DFT results

Within GGA-PBE, Mn2Ni2Pt3Au (space group Pmmm, orthorhombic) is found to have a ΔH_f of -0.2 eV atom⁻¹.
Within r2SCAN+rVV10, CsNaO (space group R-3m) is found to have a ΔH_f of -1.3 eV atom⁻¹.
KNi5AlAs2 (space group P4/mmm) was studied in r²SCAN, where its ΔH_f equals -0.5 eV atom⁻¹.
MnV2O6 (space group C222) was studied in r²SCAN, where its ΔH_f equals -2.4 eV atom⁻¹. In experiments on MnV2O6 (C2/m), the formation enthalpy is -477.9 kcal/mol (powder, 298.15 K, from the elements, solution calorimetry).
Within r²SCAN, BPO4 (space group F-43m, cubic) is found to have a ΔH_f of -2.3 eV atom⁻¹.
La5Te4Br2 (space group R-3m) was studied in vdW-DF3-opt2, where its ΔH_f equals -1.7 eV atom⁻¹.
Within r²SCAN, MgWO4 (space group Cmcm, orthorhombic) is found to have a ΔH_f of -2.6 eV atom⁻¹. Measurements on MgWO4 (P2/c) find a formation enthalpy of -345.2 kcal/mol (298 K).
W2SeSI2 (space group Imm2, orthorhombic) was studied in optB86b-vdW, where its ΔH_f equals -0.4 eV atom⁻¹.
Within r²SCAN, ThIr2Sn2 (space group P4/nmm, tetragonal) is found to have a ΔH_f of -0.6 eV atom⁻¹.
PbGeF6 (space group R-3m, rhombohedral) was studied in GGA-PBE, where its ΔH_f equals -2.4 eV atom⁻¹.
Fe5CoB2 (space group Amm2) was studied in r²SCAN, where its ΔH_f equals -0.2 eV atom⁻¹.
Within GGA-PBE, FeTa3S6 (space group P6_322, hexagonal) is found to have a ΔH_f of -1.0 eV atom⁻¹.
KSbS2 (space group C2/c, monoclinic) was studied in HSE, where its ΔH_f equals -0.8 eV atom⁻¹.
BaCuThPS2 (space group Cmcm) was studied in HSE, where its ΔH_f equals -1.7 eV atom⁻¹.
Zr2Fe3Si4 (space group Cmce, orthorhombic) was studied in r²SCAN, where its ΔH_f equals -0.6 eV atom⁻¹.
GaAlF4 (space group F-43m, cubic) was studied in GGA-PBE, where its ΔH_f equals -2.8 eV atom⁻¹.